Simulation summary

compound & symmetry & method & refractive index anisotropy (Δn) & real part of the refractive index \\
\hline
RbLaO2 & R-3m & HSE06, of the electrons alone, at long wavelengths & 0.131 & 1.835 \\